Task: estimate the ωB97X-D3(BJ) result for the gas-phase reaction B(CH₃)₂(NH₂) + NH₃ → B(CH₃)(NH₂)₂ + CH₄.
Answer: ΔS‡(298 K, 1 bar) relative to separated reactants on the singlet surface -150.1 J/(mol K) and ΔZPVE from the separated reactants to the singlet TS -3.2 kJ/mol

Task: estimate the ωB97X-D3(BJ) result for the gas-phase oxygen transfer Rh(C2H4)2(acac) + N2O → RhO(C2H4)2(acac) + N2 (acac: acetylacetonate).
Answer: triplet-path activation entropy from the free reactants (298 K, 1 bar) -123.4 J/(mol K) and change in zero-point energy on going from the free reactants to the triplet transition state -7.9 kJ/mol